Within r2SCAN+D3(BJ), C12F8N4S2 [C2/m, #12] is found to have a volume of 12.7 Å³/atom.
D03-ordered triiron aluminide (-0.75% [110] uniaxial strain) was studied in PET-OMat-S (machine-learned potential), where its volume equals 11.7 Å³/atom.